First-principles data

Formula  Space group  System  Theory  Remark  Result  measured
InAlS3  Cm  isolated sheet, 2 monolayers  PET-OMat-S+D3(BJ) (machine-learned potential)  -  cleavage energy 0.33 J/m2  -
α-cristobalite germanium dioxide  P41212  -  HSE06@PBE  -  calculated band gap 5.35 eV  GeO2 (rutile, P42/mnm): optical gap 5.35 eV (direct-allowed transition)
A15 Mo3Ga  -  -  DFT (r2SCAN)  -  density of states within about 0.4 eV of the Fermi level 0.424 states/eV per atom  -
TiCo6Si3Ge3  P3m1  -  DFT (LDA)  doubtful: it includes the strain energy of another functional's geometry  formation energy -0.55 eV/atom  -